Simulation summary

CrFe3 (space group Pm-3m) by DFT (PBEsol) (remark: doubtful) -> C12 164.3 GPa, C44 204.7 GPa, maximum local spin moment 1.194 μB, ν_VRH 0.229, longitudinal wave velocity of the polycrystalline aggregate 6.986 km/s, transverse wave speed c_T in a polycrystalline solid 4.140 km/s